Simulation summary

Task: estimate the r2SCAN meta-GGA result for the (11$\bar{2}$0) face of potassium ruthenium fluoride KRuF$_6$ in R$\bar{3}$m.
Answer: ionisation energy 8.69 eV

Task: estimate the r2SCAN meta-GGA result for the (001) face of stannite-type Cu$_2$ZnSiTe$_4$.
Answer: ionisation energy 4.66 eV

Q: What does r2SCAN meta-GGA give for the (100) face of calcium titanium oxide Ca$_3$Ti$_2$O$_7$ in Cmc2$_1$?
A: The ionisation energy is 4.63 eV.

Task: estimate the r2SCAN meta-GGA result for the (100) face of Cu$_2$GeO$_3$ in Cmc2$_1$.
Answer: ionisation energy 4.90 eV

Task: estimate the r2SCAN+rVV10 result for the (0001) face of Ga$_2$SeS in P$\bar{3}$m1.
Answer: ionisation energy 6.04 eV

Task: estimate the r2SCAN+rVV10 result for the (010) face of barium oxide BaO$_3$ in Aea2.
Answer: ionisation energy 4.71 eV

Q: What does r2SCAN meta-GGA give for the (10$\bar{1}$4) face of Mg$_2$SeS in R$\bar{3}$m?
A: The ionisation energy is 5.32 eV.

Q: What does r2SCAN+U give for the (0001) face of NiAsO$_3$ in P$\bar{3}$1m?
A: The ionisation energy is 5.86 eV.

Q: What does r2SCAN+rVV10 give for the (001) surface of Cu2MgSiTe4 in I-42m?
A: The ionisation energy is 4.87 eV.

Task: estimate the r2SCAN meta-GGA result for the (010) face of yttrium indium nitride YIn$_3$N$_4$ in Cm.
Answer: ionisation energy 4.62 eV

Q: What does r2SCAN meta-GGA give for the (111) face of strontium yttrium scandium telluride SrYScTe$_4$ in P2/m?
A: The ionisation energy is 5.07 eV.

Task: estimate the r2SCAN meta-GGA result for the (001) face of orthorhombic Ba$_2$SiO$_4$ in Pnma.
Answer: ionisation energy 3.93 eV

Q: What does r2SCAN+rVV10 give for the (0001) face of PbSb$_2$Te$_4$ in R$\bar{3}$m?
A: The ionisation energy is 5.28 eV.

Q: What does r2SCAN meta-GGA give for the (30$\bar{1}$) face of Cd$_2$Si$_2$AsP$_3$ in C2?
A: The ionisation energy is 5.43 eV.

Q: What does r2SCAN+rVV10 give for the (20$\bar{1}$) face of Ag$_2$TeI$_4$ in C2/m?
A: The ionisation energy is 5.80 eV.

Task: estimate the r2SCAN meta-GGA result for the (110) face of Ca$_2$GaPN$_4$ in Pmn2$_1$.
Answer: ionisation energy 2.77 eV

Task: estimate the r2SCAN meta-GGA result for the (105) surface of SrBi2Nb2O9 in I4/mmm.
Answer: ionisation energy 6.56 eV

Task: estimate the r2SCAN meta-GGA result for the (01$\bar{1}$2) face of calcium uranium oxide CaUO$_4$ in R$\bar{3}$m.
Answer: ionisation energy 6.80 eV

Q: What does r2SCAN+U give for the (001) face of tetragonal BaWO$_4$?
A: The ionisation energy is 7.19 eV.

Q: What does DFT (PBEsol) give for the (031) surface of Th2Al2C3 in Pnnm?
A: The ionisation energy is 3.08 eV.

Q: What does r2SCAN+rVV10 give for the (010) face of β-Ga$_2$Se$_3$ in Cc?
A: The ionisation energy is 5.64 eV.

Q: What does r2SCAN meta-GGA give for the (10$\bar{1}$) face of TlAg(SeO$_4$)$_2$ in C2/m?
A: The ionisation energy is 7.22 eV.

Task: estimate the r2SCAN+rVV10 result for the (100) surface of Sb2Se2S in Pnma.
Answer: ionisation energy 5.32 eV

Task: estimate the r2SCAN meta-GGA result for the (010) face of gallium aluminum nitride GaAlN$_2$ in Pmc2$_1$.
Answer: ionisation energy 5.99 eV